DFT results

- amorphous In2O3, In atom (with a share of the trapped electrons; neighbours O at 2.07, 2.15 and 2.27 Å; nearest metal In at 2.75 Å; 3.99 Å from the defect) at interstitial H (charge -1; as a hydroxyl; nearest metals In at 2.6 Å, In at 2.7 Å, In at 2.7 Å, In at 2.9 Å and In at 2.9 Å): r2SCAN meta-GGA (remark: not checked against measurements; a learned potential made the glass; metals trap two of the electrons, and in HSE06 such forms are almost never as stable as charge +1; includes a lasting rearrangement of the glass; without the cell's charged background, about 0.2 eV higher per unit of positive charge; with the core hole its sign may differ) initial-state In 1s core-level binding energy shift relative to the In average in the defect-free film 0.43 eV, In 1s BE shift (initial state only, same atom, defective minus pristine) 0.20 eV
- amorphous In-Ga-O with In:Ga = 2:1, In atom (bonded to 6 O; 3.50 Å from the defect) at interstitial H (charge +1; as a hydroxyl; nearest metals In at 2.5 Å, In at 2.5 Å, In at 2.6 Å, In at 2.9 Å and Ga at 3.0 Å): r2SCAN meta-GGA (remark: not checked against measurements; a learned potential made the glass; without the cell's charged background, about 0.2 eV higher per unit of positive charge; with the core hole its sign may differ) initial-state In 1s core-level binding energy shift relative to the In average in the defect-free film -0.06 eV, In 1s BE shift (initial state only, same atom, defective minus pristine) 0.01 eV